the reaction (CH3)2NNH2* → N(CH3)2* + NH2* on Ir(111) precovered with 7.8 Cl per nm², 1.03 nm² cell by r²SCAN+rVV10//rev-vdW-DF2 (remark: the same calculation in rev-vdW-DF2 missed its lab check on clean surfaces' barriers; the barrier may be too high, as the path starts above the reactants' lowest state; the saddle has no imaginary mode on a rigid slab; the layer rearranges into a higher form than its reference, and a lower one may exist; the search may have missed a lower arrangement of the layer) => forward activation barrier from the adsorbed reactant 1.67 eV, ΔETS relative to the clean surface (gas-phase reference for both) 1.97 eV
reaction Co(CO)3(NO)* → Co(CO)3* + NO* on Si-terminated CoSi2(111) precovered with 5.4 CH3 per nm², slab area 1.12 × 10⁻¹⁴ cm² per cell by optB88-vdW//rev-vdW-DF2 (remark: the same calculation in rev-vdW-DF2 missed its lab check on clean surfaces' barriers; the surface itself rearranges) => forward activation barrier from the adsorbed reactant 0.41 eV
reaction Sc(Me-amd)3* → Sc(CH3NC(CH3)NCH2)(Me-amd)2* + H* on Al/Sc-terminated Al3Sc(111) precovered with 3.4 C2H5 per nm², 2.03 nm² cell, Me-amd: N,N'-dimethylacetamidinate by rev-vdW-DF2 (remark: this method missed its lab check on clean surfaces' barriers) => forward activation barrier from the adsorbed reactant 1.03 eV, energy of the activated complex relative to the reactant in the gas phase -0.38 eV, ΔETS relative to the clean surface (gas-phase reference for both) 1.31 eV
reaction Rh(cod)(Cp)* → Rh(cyclo[CCHCHCHCH])(cod)* + H* on Rh(111) precovered with 7.6 CO per nm², 1.57 nm² cell, cod: 1,5-cyclooctadiene by r²SCAN+rVV10//rev-vdW-DF2 (remark: the same calculation in rev-vdW-DF2 missed its lab check on clean surfaces' barriers; the slab's lower magnetic state isn't used) => forward activation barrier from the adsorbed reactant 1.00 eV, ΔETS relative to the clean surface (gas-phase reference for both) -0.55 eV